Calculated properties

When Sb on Ge's site in PdGeSeS2 (C2/m) is calculated with r²SCAN+rVV10 with HSE06 band edges, the transition level above valence band (+1/0) is 1.13 eV, the transition level below conduction band (+1/0) is 0.91 eV, the transition level above valence band (0/-1) is 1.56 eV and the transition level below conduction band (0/-1) is 0.48 eV.

When an O-site vacancy in tetragonal ThOSe (thorium oxyselenide) (#129) is calculated with DD-RSH-CAM (remark: further charges may be stable), the transition level above valence band (+2/+1) is 0.90 eV, the transition level below conduction band (+2/+1) is 0.88 eV, the transition level above valence band (+1/0) is 1.50 eV and the transition level below conduction band (+1/0) is 0.28 eV.

When vanadium incorporated on the Ti sublattice in monoclinic titanium tin oxide TiSnO3 (#11) is calculated with HSE06, the transition level above valence band (-2/-3) is 2.79 eV and the transition level below conduction band (-2/-3) is 0.30 eV.

We ran r²SCAN on F incorporated on the N sublattice complexed with Mg incorporated on the Ga sublattice in GaN (gallium nitride) and found that its transition level above valence band (+1/-1) is 2.45 eV.

When Ag vacancy in AgInP2Se6 (P-31c) is calculated with r²SCAN+rVV10 with HSE06 band edges (remark: further charges may be stable), the transition level above valence band (0/-1) is 0.52 eV and the transition level below conduction band (0/-1) is 0.93 eV.

When Cr incorporated on the Hf sublattice in tetragonal Ba2HfSe2S2 (#139) is calculated with r²SCAN+rVV10 with HSE06 band edges (remark: further charges may be stable), the transition level above valence band (0/-1) is 0.35 eV and the transition level below conduction band (0/-1) is 1.06 eV.

We ran r²SCAN+rVV10 with HSE06 band edges on Te on Zn's site in Mg2ZnTe3 (Cc) and found that its transition level above valence band (-1/-2) is 1.80 eV and its transition level below conduction band (-1/-2) is 1.13 eV.

When As incorporated on the Ge sublattice in rhombohedral Ge2TeSe (#160) (Wyckoff site 3a, x = 0, y = 0, z = 0.17) is calculated with r²SCAN+rVV10 with HSE06 band edges, the transition level above valence band (0/-1) is 0.01 eV and the transition level below conduction band (0/-1) is 0.44 eV.

We ran HSE06 on F incorporated on the O sublattice in trigonal ScTiSbO6 (#163) and found that its transition level above valence band (+1/0) is 3.76 eV, its transition level below conduction band (+1/0) is 0.67 eV, its transition level above valence band (0/-1) is 3.77 eV and its transition level below conduction band (0/-1) is 0.66 eV.

When Co incorporated on the Al sublattice in monoclinic Ag2Al2Se3S (#5) is calculated with DD-RSH-CAM, the transition level above valence band (0/-1) is 0.40 eV and the transition level below conduction band (0/-1) is 2.72 eV.

We ran r²SCAN with HSE06 band edges on Zr on La's site in Ba2LaNbO6 (C2/m) (remark: further charges may be stable) and found that its transition level above valence band (+2/+1) is 1.04 eV and its transition level below conduction band (+2/+1) is 3.54 eV.

We ran r²SCAN with HSE06 band edges on F on Se's site in CuGaSeS (I212121) and found that its transition level above valence band (+1/-1) is 1.07 eV and its transition level below conduction band (+1/-1) is 0.67 eV.